Simulation summary

We ran RPBE//rev-vdW-DF2 on splitting of chemisorbed SiCl3CH3 into adsorbed SiCl2CH3 and a chlorine adatom on Si-terminated Mo3Si(110) (remark: the reactant is unbound in this method, so this means little) and found that its activation barrier from the adsorbed reactant is 0.71 eV.
When a Zn atom (neighbours O at 1.90, 1.91, 1.92 and 2.11 Å; nearest metal Zn at 2.89 Å) in amorphous InGaZnO_x (In/Ga/Zn molar ratio 2/1/1) (defect-free, melt-quenched sample 7) is calculated with LAK ΔSCF on r²SCAN geometries (remark: not checked against measurements; a learned potential made the glass), the core-level Zn 2p binding-energy shift (relative to its element's mean in the defect-free film) is -0.20 eV.
When Sb on Ta's site in amorphous TaN (mean over sites) is calculated with r²SCAN (remark: a learned potential made the glass), the Bader charge of Sb is 0.72 e, the Bader volume of Sb is 17.8 Å³, the magnetic moment of Sb is 0.0 μB and the distance from Sb to its nearest atom is 2.18 Å.
When the gas-phase reaction In(dmamp) → In + dmamp (dmamp: 1-dimethylamino-2-methyl-2-propoxo) is calculated with CCSD(T)//PBE0-D3(BJ) (remark: not checked against measurements; spin-orbit coupling is treated only roughly; the program warned about an electronic state), the bond dissociation enthalpy at 298 K is 383.7 kJ/mol.